With HISS, we obtain for a Si vacancy with added 2 H near the interface of pseudomorphic Si0.5Ge0.5 on Si(001) (3.4 Å into the Si from interface 1) (remark: one site in one model; one charge is only metastable; the same calculation in HSE06 missed its lab check) an ε(-1/-2) − E_VBM, Si0.5Ge0.5 of 1.06 eV.

With hybrid DFT (HSE06), we obtain for interstitial O near the SiO2/Si0.5Ge0.5(001) interface, with Si0.5Ge0.5 strained to match Si (0.8 Å into the Si0.5Ge0.5 from interface 2, bonded to 2 Si at charge 0, bonded to 2 Si at charge -2) (remark: one site in one model; one charge is only metastable; its rebonding leaves an atom further out short of a bond; its depth differs with its charge; this method missed its lab check) an ε(-1/-2) − E_VBM, Si0.5Ge0.5 of 0.84 eV, a conduction band minimum of Si0.5Ge0.5 minus the (-1/-2) charge transition level of -0.10 eV, an E_t − E_v (-1/-2), a-SiO2 of 5.52 eV and a CTL (-1/-2) depth below the a-SiO2 CBM of 1.96 eV.